First-principles data

Task: estimate the AM05 result for GeSn (space group P3m1) ((11-20) in-plane biaxial strain of +1.5%).
Answer: V/N 29.6 Å³ per atom

Q: What does r2SCAN give for NbO7Sn2Ta (space group Cm)?
A: The average electron effective mass is 1.18 m_0.

Q: What does SCAN give for BaCdAl2Si (space group Imm2) (remark: doubtful: it includes the strain energy of another functional's geometry)?
A: The formation energy is -0.29 eV atom⁻¹.

Q: What does r2SCAN give for Cd4Se2STe (space group Pm)?
A: The wavenumber of the lowest-lying optical phonon at the Brillouin zone centre (negative if imaginary) is 28.49 1/cm.

Q: What does r2SCAN give for HfPt10Ta (space group C2/m) (under biaxial strain of -3% in the (001) plane, other dimensions fixed) (remark: without LO-TO splitting)?
A: The highest-frequency Γ mode without LO–TO splitting is 213 1/cm.

Task: estimate the LDA result for AgF2H (space group P6_3/mmc).
Answer: mean high-frequency relative permittivity 2.507, direction-averaged n(0) 1.583 and optical birefringence (extraordinary minus ordinary) 0.011

Task: estimate the PBEsol result for HfNb3CN3 (space group Pm-3m).
Answer: bulk modulus B0 320 GPa

Q: What does PBEsol give for Ag2CaSe2 (space group P-3m1)?
A: The C13 is 42.43 GPa, the C33 is 89.28 GPa, the C44 is 25.55 GPa, the Poisson's ratio (Hill) is 0.324, the speed of sound (longitudinal, polycrystalline) is 3.877 km s⁻¹ and the speed of sound (shear waves, polycrystal) is 1.977 km s⁻¹.